compound & case & method & remark & reaction energy to the adsorbed products, relative to the separated reactants [eV] \\
\hline
a-HfO$_{2}$ (6.7 OH/nm²) & reaction HfCl4 → HfCl3* + Cl* at a full inhibitor layer of dichlorodimethylsilane (bound by SiMe2Cl2 + H* → SiC2H6Cl* + HCl; 3.3 per nm²), less one molecule per cell,, 1.19 nm² cell & ωB97M-V//r²SCAN+rVV10 & not checked against measurements; one patch of a glass that a learned potential made & -1.33 \\